Crystal & Symmetry & Method & Calculated band gap [eV] \\
\hline
NbSeF$_2$ & P4/mmm, no. 123 & r²SCAN+rVV10 & 0.00 \\